{"formula": "W₂Nb₂SSe₇", "sg": "Pm, monoclinic", "case": "antimony replacing selenium (site 7 of 7), Sb doping level: 7.14%", "xc": "PBE+D3(BJ)", "density of states within about 0.4 eV of the Fermi level [states/eV per atom]": 0.364}
{"formula": "scheelite lanthanum orthoniobate", "case": "tin replacing niobium, 1 out of 4", "xc": "AM05", "remark": "doubtful: it includes the strain energy of another functional's geometry", "substitution energy [eV]": 6.47}